{"formula": "PdTiMoS6", "sg": "Cm", "case": "point defect Sb_S (site 1 of 6), 1 in every 30 substituted", "xc": "PBE+D3(BJ)", "unit-cell parameter a [angstrom]": 11.48, "length of lattice vector b [angstrom]": 3.149, "unit-cell edge length c [angstrom]": 9.641, "average bond length at the dopant site (3 nearest neighbors) [angstrom]": 2.821, "relative variation of the volume per atom [%]": 0.770}
{"formula": "FeNiB2", "sg": "Pmc2_1", "case": "(010)-oriented surface, thickness t = 3.9 Å", "xc": "LDA", "remark": "doubtful", "surface energy γ [J m-2]": 3.3}
{"formula": "SnGe2N4", "sg": "P2_1/m", "case": "neutral point defect V_Sn, 28 atoms per supercell", "xc": "r2SCAN", "net magnetic moment of the simulation cell (spin only) [Bohr magnetons]": 4, "maximum local spin moment [Bohr magnetons]": 0.649}
{"formula": "BaMoS4", "sg": "I4_1/a", "xc": "HSE06@PBE", "calculated Eg [eV]": 2.0}